Computed values

* cubic SbNa3 [Fm-3m]: HSE06@PBE calculated band gap 1.1 eV; vs experiment: SbNa3 (hexagonal, Na3As type, P63/mmc): band gap = 1.1 eV (n-type)